hybrid DFT (HSE06) predicts that the In_Ga-v_Ga complex in wurtzite gallium(III) nitride (total magnetization (μB): 3 for q = 0, 2 for q = -1) (remark: the spin is unsure) has a ΔQ in the one-dimensional configuration coordinate diagram (0/-1) of 1.88 amu^½ Å and a max. atomic displacement, 0/-1 of 0.11 Å.
HISS predicts that the Ge_Si-P_Si complex in β-silicon nitride (M_tot = 0 μ_B at q = -1, M_tot = 1 μ_B at q = -2, metastable state at q = -2) (remark: it has rearranged away from the named sites; one charge is never the lowest (negative U)) has a ΔQ in the one-dimensional configuration coordinate diagram (-1/-2) of 2.67 amu^½ Å and a max. atomic displacement, -1/-2 of 0.32 Å.